At the r2SCAN+rVV10 level, ordered NiTe₀.₅S₁.₅ (P4₃32, #212) shows an energy of formation of -0.28 eV/atom.
At the r2SCAN, for the best-conducting or the mean polarisation level, Ho5Si3C (P63/mcm) (remark: above a zero of ε1 at 0.77 eV that is too damped to count) shows an energy of the lowest plasmon for the best-conducting or the mean polarisation of 15.15 eV.
According to r2SCAN, LaPtSb₃ (Pbcm, #57) has a density of 8.77 g/cm³, a cohesive energy of 4.29 eV/atom and a states at Fermi level of 0.283 per eV per atom.
At the r2SCAN+rVV10 level, Mo2AsTe4 (P-3m1) shows a Debye mean of the sound speeds of 2.05 km/s, a highest sound speed in any direction of 4.23 km/s, a lowest sound speed in any direction of 1.51 km/s, an acoustic impedance of a polycrystal of 23.2 MRayl and a least lattice thermal conductivity at 300 K by Cahill's model of 0.45 W/(m K).